Calculated properties

We ran DFT-r2SCAN on the (001) face of Fe2 Ta13 (Pnnm, no. 58) and found that its surface energy is 2.75 J/m².

We ran r²SCAN+rVV10 on the (010) face of As1 Ca3 N1 (Pnma, no. 62) and found that its surface energy is 1.01 J/m².

When the (100) surface of ScFeGe2 (Pbam) is calculated with DFT-r2SCAN, the surface energy is 1.32 J/m².

When the (103) face of B2 Lu1 Rh2 (I4/mmm, no. 139) is calculated with DFT-r2SCAN, the surface energy is 1.82 J/m².

When the (010) face of Ag1 P3 Si2 (Cmc2₁, no. 36) is calculated with r²SCAN+rVV10, the surface energy is 0.82 J/m².

When the (012) face of Ce1 Ni3 (Pmma, no. 51) (nonmagnetic calculation) is calculated with r²SCAN+rVV10, the surface energy is 1.87 J/m².

When the (112) face of B1 Ge2 Ir5 (I4/mcm, no. 140) is calculated with DFT-r2SCAN (remark: perhaps lowered by a distortion), the surface energy is 0.61 J/m².

We ran r²SCAN+rVV10 on the (110) face of Ba1 Ge1 Li2 Te4 (I4̄2m, no. 121) and found that its surface energy is 0.44 J/m².

When the (0001) face of Fe1 Li1 O2 (P6₃mc, no. 186) is calculated with DFT-r2SCAN, the surface energy is 0.90 J/m².

When the (010) face of Al1 As2 Cs2 Li1 (Ibam, no. 72) is calculated with DFT-r2SCAN, the surface energy is 0.07 J/m².

We ran DFT-r2SCAN on the (001) surface of Ta2WC3 (Pnma) and found that its surface energy is 2.81 J/m².

When the (101) face of Li2 Nd1 Pr1 Te4 (P2/m, no. 10) is calculated with DFT-r2SCAN (remark: may be polar), the surface energy is 0.41 J/m².

When the (0001) face of Hf3 Li2 N4 (P6₃mc, no. 186) is calculated with DFT-r2SCAN, the surface energy is 0.45 J/m².

We ran DFT-r2SCAN on the (100) surface of CaMoO3 (Pnma) and found that its surface energy is 1.48 J/m².

When the (110) face of Au1 Cs2 H2 (P2₁/m, no. 11) is calculated with r²SCAN+rVV10 (remark: perhaps lowered by a distortion), the surface energy is 0.24 J/m².

We ran DFT-PBEsol on the (210) face of Be1 La2 N3 Sr1 (P4/mmm, no. 123) and found that its surface energy is 0.79 J/m².

We ran r²SCAN+rVV10 on the (0001) face of In1 Te1 (R3m, no. 160) and found that its surface energy is 0.12 J/m².

We ran DFT-r2SCAN on the (102̄) face of Ca2 Hf3 O8 (P1̄, no. 2) and found that its surface energy is 1.01 J/m².

When the (201) face of Ba1 Se4 Sn2 Sr1 (P2, no. 3) is calculated with r²SCAN+rVV10, the surface energy is 0.32 J/m².

When the (112̄2) face of Al1 Ca1 Ga1 N4 Si1 (P3₁, no. 144) is calculated with DFT-r2SCAN (remark: may be polar), the surface energy is 2.24 J/m².

When the (101̄0) face of As1 Cd1 Lu1 Se1 (P6₃mc, no. 186) is calculated with r²SCAN+rVV10 (remark: may be polar), the surface energy is 1.18 J/m².

We ran DFT-r2SCAN on the (10-14) surface of CuTiS2 (R3m) and found that its surface energy is 0.48 J/m².

When the (001) face of Ca1 Hf1 La1 O6 Sc1 (P2₁, no. 4) is calculated with DFT-r2SCAN, the surface energy is 1.29 J/m².

When the (100) face of Cl1 P1 S1 Se1 Zn4 (I4̄, no. 82) is calculated with DFT-r2SCAN (remark: perhaps lowered by a distortion), the surface energy is 0.65 J/m².